First-principles data

When the aqueous [Pb(HO2)3]⁻ ion (trigonal pyramidal, singlet, ligand bound by 3 O, protonated at O ×3; ligand, in any protonation state: peroxide) is calculated with ωB97M-V/SMD//B3LYP-D4 with 12 explicit outer waters, the combined IAO charge of all outer-sphere H2O molecules is -0.48 e.